First-principles data

[r2SCAN+rVV10] hexagonal Mg (101̄0)/cubic SrSe (100) (remark: this method failed a lab check: work of separation): interfacial work of separation = 0.498 J/m2
[r2SCAN+rVV10] Ama2 Sr2GeSe4(010) on P-4m2 AlInAs2(100) [zincblende (110)]: interfacial work of separation = 0.608 J/m2, shortest interatomic distance across the interface = 2.52 Å, interface dipole potential = -1.68 eV
[r2SCAN+rVV10] fcc Al (110)/tetragonal Zr₃Si (110), lattice match 2: interfacial work of separation = 3.42 J/m2, shortest interatomic distance across the interface = 2.73 Å, V_CPD = 0.200 eV
[r2SCAN+rVV10] P4/mmm FePt(101) on P63/mmc Ti2GaN(0001): interfacial work of separation = 5.14 J/m2, shortest interatomic distance across the interface = 2.50 Å, V_CPD = -0.0695 eV